First-principles data

formula	symmetry	case	theory	lowest optical-branch frequency at the BZ center (negative for an imaginary mode) [1/cm]
Al2RuY	Cmcm	in the YCoAl2 lattice	PET-OMat-S (machine-learned potential)	101.3